Simulation summary

We ran HSE06 on Na2Te2O7 (Imma) and found that its computed E_g is 2.6 eV.

We ran PBEsol on a La4Ga2Al(10-11) slab (R-3m) (13.3 Å film) and found that its computed E_g is 0.0 eV.

We ran PBEsol on a TiNb2Si6(001) slab (C222) (6.6 Å film) and found that its computed E_g is 0.0 eV.

We ran GAM on Pt2PdGe4 (R-3m) and found that its computed E_g is 0.0 eV.